First-principles data

Q: What does DFT-PBEsol give for ordered Lu₂Sn₀.₅Ge₀.₅Te (space group I4̄) (remark: doubtful: the cell and its end members may not have kept one structure)?
A: The enthalpy of mixing ΔH_mix from the I4̄2d end members Lu₂GeTe and Lu₂SnTe is 0.133 meV/atom.